Simulation summary

Crystal & Symmetry & Case & Functional & Remark & Isotropic ²⁹Si hyperfine coupling a [MHz] & Axial ²⁹Si hyperfine coupling b (A∥ = a + 2b) [MHz] \\
\hline
diamond cubic Si & Fd-3m & S on Si's site next to Sn on Si's site, charge +1, spin 1/2, about C3v symmetry, nucleus: Si with 4 Si at 2.36 Å, 5.86 Å from the atom with the most spin, mean of 6 alike & DD-PBE0 on HSE06 geometries & probably depends on the cell's size; the isotropic part lacks core polarization & -15.6 & -0.48 \\